Calculated properties

Ta5Ru in P4/mmm, (110) surface, 4.5 Å film
functional: HSE06
D(E) averaged from about 0.2 eV below to about 0.2 eV above EF: 0.793 states/eV per atom